First-principles data

Formula; Space group; System; Functional; Optical absorption of the free-standing film at λ = 589 nm [%]; Optical absorption of the free-standing film at λ = 193 nm [%]
H3 Hg1 P1; P21/m; isolated sheet, 2-layer slab; HSE06; 0.000; 10.72
Au1 Cu1 Rb2 Te2; -; (100)-oriented slab, roughly 8 angstroms thick, using the ordered phase's crystallographic axes, outermost rubidium atoms replaced by thallium; HISS; 9.000; 7.898
rock-salt KBr; Fm-3m; (001) surface, 9.8 Å film; HSE06; 0.000; 2.277
Zn2HfO4; Pbam; (010) surface, 4.8 Å film; PBEsol; 0.000; 7.539
Re1 S2 Se2 W1; Cm; isolated sheet, layer number N = 1; rev-vdW-DF2; 4.663; 14.83
N2 Si1 (001) surface; Pa-3; film thickness 8.9 Å; HSEsol; 0.000; 3.107
Ca1 Li1 Sb1 (001) surface; Pnma; film thickness 8.2 Å; HSE06; 8.252; 10.27
Ga1 N1; -; (110)-oriented slab, thickness: approx. 8 Å; r2SCAN; 4.026; 16.64
Ga3 N1 P2 (100) surface; I-4m2; film thickness 5.5 Å; HSEsol; 1.199; 14.93
L-Mg2NF (001) surface; -; film thickness 7.5 Å; HSE12s; 0.000; 6.611